Simulation summary

According to DFT (r2SCAN), an O atom (bonded to 3 In; 2.15 Å from the defect) at interstitial H (charge +1; as a hydroxyl; nearest metals Zn at 2.5 Å, Zn at 2.6 Å, Zn at 2.6 Å, In at 2.7 Å and In at 3.2 Å) in low-density non-crystalline InGaZnO₄ (mass density 5.24 g/cm³) (remark: such values missed their lab check; a learned potential made the glass; includes a lasting rearrangement of the glass) has a nuclear quadrupole coupling constant C_Q of ¹⁷O of 3.76 MHz and an asymmetry parameter of the nuclear quadrupole interaction of 0.27.